DFT results

HgZn2Sb3 in P21/c | AMSET without the carriers' screening of phonons (r2SCAN's bands fitted to HSE06's, with spin-orbit coupling) | relative contribution of polar optical phonons to hole scattering in the pure crystal at 600 K: 89 % | thermoelectric power factor (PF) anisotropy ratio, best/worst axis, with hole doping optimized for the best axis (AMSET, T = 600 K): 7.7 | AMSET best-axis power factor S²σ at optimal hole doping at 600 K: 78.2 μW/(cm K²) | AMSET electrical conductivity at 600 K for a hole concentration of 10¹⁹ cm⁻³: 92 S/cm | AMSET-calculated mobility at 600 K for a hole concentration of 10¹⁹ cm⁻³: 57 cm² V⁻¹ s⁻¹
rhombohedral Bi4CoRh3Te4 in R3, temperature: 600, bands: hse06, carriers: holes, doping: 19 | AMSET without the carriers' screening of phonons (r2SCAN's bands fitted to HSE06's, with spin-orbit coupling) | relative contribution of polar optical phonons to hole scattering in the pure crystal at 600 K: 80 % | 1/τ_POP (holes, pure crystal, 600 K): 17.6 per ps | AMSET electrical conductivity at 600 K for a hole concentration of 10¹⁹ cm⁻³: 385 S/cm | Seebeck coefficient calculated with AMSET at 600 K and a hole concentration of 10¹⁹ cm⁻³: 327 μV/K
ilmenite-type CuVO3 in R-3 | AMSET without the carriers' screening of phonons (r2SCAN's bands fitted to HSE06's, with spin-orbit coupling) | relative contribution of polar optical phonons to hole scattering in the pure crystal at 600 K: 76 % | thermoelectric power factor (PF) anisotropy ratio, best/worst axis, with hole doping optimized for the best axis (AMSET, T = 600 K): 1.5 | AMSET best-axis power factor S²σ at optimal hole doping at 600 K: 10.3 μW/(cm K²) | AMSET electrical conductivity at 600 K for a hole concentration of 10¹⁹ cm⁻³: 2 S/cm | AMSET-calculated mobility at 600 K for a hole concentration of 10¹⁹ cm⁻³: 1 cm² V⁻¹ s⁻¹
rhombohedral CdAlSbTe in R3m | AMSET without the carriers' screening of phonons (r2SCAN's bands fitted to HSE06's, with spin-orbit coupling) | relative contribution of polar optical phonons to hole scattering in the pure crystal at 600 K: 92 % | thermoelectric power factor (PF) anisotropy ratio, best/worst axis, with hole doping optimized for the best axis (AMSET, T = 600 K): 1.3 | AMSET best-axis power factor S²σ at optimal hole doping at 600 K: 17.4 μW/(cm K²) | AMSET electrical conductivity at 600 K for a hole concentration of 10¹⁹ cm⁻³: 66 S/cm | AMSET-calculated mobility at 600 K for a hole concentration of 10¹⁹ cm⁻³: 41 cm² V⁻¹ s⁻¹
triclinic Zn11SiSb10 in P1, temperature: 600, bands: hse06, carriers: holes, doping: 19 | AMSET without the carriers' screening of phonons (r2SCAN's bands fitted to HSE06's, with spin-orbit coupling) | relative contribution of polar optical phonons to hole scattering in the pure crystal at 600 K: 90 % | 1/τ_POP (holes, pure crystal, 600 K): 24.5 per ps | AMSET electrical conductivity at 600 K for a hole concentration of 10¹⁹ cm⁻³: 212 S/cm | Seebeck coefficient calculated with AMSET at 600 K and a hole concentration of 10¹⁹ cm⁻³: 320 μV/K
LaAgSe2 in P-421m | AMSET without the carriers' screening of phonons (r2SCAN's bands fitted to HSE06's, with spin-orbit coupling) | relative contribution of polar optical phonons to hole scattering in the pure crystal at 600 K: 99 % | thermoelectric power factor (PF) anisotropy ratio, best/worst axis, with hole doping optimized for the best axis (AMSET, T = 600 K): 1.1 | AMSET best-axis power factor S²σ at optimal hole doping at 600 K: 5.1 μW/(cm K²) | AMSET electrical conductivity at 600 K for a hole concentration of 10¹⁹ cm⁻³: 13 S/cm | AMSET-calculated mobility at 600 K for a hole concentration of 10¹⁹ cm⁻³: 8 cm² V⁻¹ s⁻¹
monoclinic CdZnSbAs in P21/c | AMSET without the carriers' screening of phonons (r2SCAN's bands fitted to HSE06's, with spin-orbit coupling) | relative contribution of polar optical phonons to hole scattering in the pure crystal at 600 K: 97 % | thermoelectric power factor (PF) anisotropy ratio, best/worst axis, with hole doping optimized for the best axis (AMSET, T = 600 K): 1.4 | AMSET best-axis power factor S²σ at optimal hole doping at 600 K: 31.3 μW/(cm K²) | AMSET electrical conductivity at 600 K for a hole concentration of 10¹⁹ cm⁻³: 101 S/cm | AMSET-calculated mobility at 600 K for a hole concentration of 10¹⁹ cm⁻³: 63 cm² V⁻¹ s⁻¹
Cu3TaTe4 in P-42m, temperature: 600, bands: hse06, carriers: holes, doping: 19 | AMSET without the carriers' screening of phonons (r2SCAN's bands fitted to HSE06's, with spin-orbit coupling) | relative contribution of polar optical phonons to hole scattering in the pure crystal at 600 K: 91 % | 1/τ_POP (holes, pure crystal, 600 K): 94.3 per ps | Seebeck coefficient calculated with AMSET at 600 K and a hole concentration of 10¹⁹ cm⁻³: 379 μV/K
orthorhombic HgCd2SeS2 in Cmc21 | AMSET without the carriers' screening of phonons (r2SCAN's bands fitted to HSE06's, with spin-orbit coupling) | relative contribution of polar optical phonons to hole scattering in the pure crystal at 600 K: 94 % | thermoelectric power factor (PF) anisotropy ratio, best/worst axis, with hole doping optimized for the best axis (AMSET, T = 600 K): 1.5 | AMSET best-axis power factor S²σ at optimal hole doping at 600 K: 10.1 μW/(cm K²) | AMSET electrical conductivity at 600 K for a hole concentration of 10¹⁹ cm⁻³: 8 S/cm | AMSET-calculated mobility at 600 K for a hole concentration of 10¹⁹ cm⁻³: 5 cm² V⁻¹ s⁻¹